DFT results

hexagonal MgZrAl (P-62m), (10-10) face, film thickness 13.6 Å / LDA / electron work function 4.0 eV
V3Mo (Fm-3m), (110) surface, 4.2 Å film / PBEsol / electron work function 4.7 eV
tetragonal La5Ag4Al (P4/mmm), (110) face, film thickness 10.6 Å / LDA / electron work function 3.1 eV
Co2Pd6Ni (Fmmm), (001) surface, 11.4 Å film / r²SCAN / electron work function 4.8 eV